a 4-atom Pt cluster on Al(111)
functional: r²SCAN+rVV10
remark: this method missed its lab check; reactions weren't searched for, so a lower one may exist
energy of the configuration with broken surface bonds relative to the lowest-energy intact one: -1.97 eV

6-atom Rh cluster on α-SiO2(101) (cristobalite) with a surface Cl density of 4.9 nm⁻²
functional: r²SCAN+rVV10
remark: this method missed its lab check; reactions weren't searched for, so a lower one may exist
energy of the configuration with broken surface bonds relative to the lowest-energy intact one: -3.42 eV

a 4-atom Al cluster on monolayer 1T-PtSe2
functional: r²SCAN+rVV10
remark: this method missed its lab check; reactions weren't searched for, so a lower one may exist
energy of the configuration with broken surface bonds relative to the lowest-energy intact one: -3.51 eV

Pt_3/(2×2)-O/Ru(0001) (θ_O = 0.25 ML, O at hcp sites)
functional: r²SCAN+rVV10
remark: the slab's magnetism may be an artefact; this method missed its lab check; reactions weren't searched for, so a lower one may exist
energy of the configuration with broken surface bonds relative to the lowest-energy intact one: 0.00 eV